{"formula": "trigonal H2P2ZrO6", "sg": "P-3m1", "case": "two-dimensional (2D) nanosheet, 2-layer", "xc": "GGA-PBEsol", "ionization potential [eV]": 6.41}
{"formula": "arsenic triselenide", "case": "two-dimensional (2D) nanosheet", "xc": "PW91", "ionization potential [eV]": 5.08}
{"formula": "gallium antimonide(110) surface", "case": "4.3 Å slab", "xc": "GGA-PBEsol", "ionization potential [eV]": 4.82, "lab value": "ionisation energy 4.76 eV (single crystal, (110) face, photoelectric threshold)"}
{"formula": "AlN", "sg": "F-43m", "case": "(110) surface, 9.3 Å film", "xc": "DFT-LDA", "ionization potential [eV]": 5.82, "lab value": "AlN (P63mc): ionisation energy 9.5 eV (air-exposed epitaxial film, unchanged after sputter and anneal, synchrotron ARUPS)"}
{"formula": "orthorhombic zinc tin nitride(100) surface", "sg": "Pca2_1", "case": "11.8 Å slab", "xc": "PBE+D3(BJ)", "ionization potential [eV]": 5.07}
{"formula": "monoclinic Ga3In2As5(010) surface", "sg": "Cm", "case": "4.1 Å slab", "xc": "GGA-PBEsol", "ionization potential [eV]": 5.17}
{"formula": "rhombohedral GeSb2Se4", "sg": "R3m", "case": "two-dimensional (2D) nanosheet, 1L", "xc": "HSE", "remark": "doubtful", "ionization potential [eV]": 5.97}
{"formula": "trigonal alumina(0001) surface", "sg": "P3_121", "case": "5.5 Å slab", "xc": "r²SCAN", "ionization potential [eV]": 7.18}